Computed values

Within HSE06 hybrid DFT, interstitial H atom in the vicinity of the a-Al2O3/a-SiO2 interface (host a-SiO2, depth from interface 1: 3.6 Å, bonded neighbors: 1 O at q = +1, 1 Si at q = -1) (remark: one site in one model; a metastable level; its depth differs with its charge; this method missed its lab check) is found to have a transition level above valence band of amorphous Al2O3 (+1/0) of 5.42 eV, a transition level below conduction band of amorphous Al2O3 (+1/0) of 0.02 eV, a transition level above valence band of amorphous SiO2 (+1/0) of 5.94 eV, a transition level below conduction band of amorphous SiO2 (+1/0) of 1.53 eV, a transition level above valence band of amorphous Al2O3 (0/-1) of 2.31 eV and a transition level below conduction band of amorphous Al2O3 (0/-1) of 3.12 eV.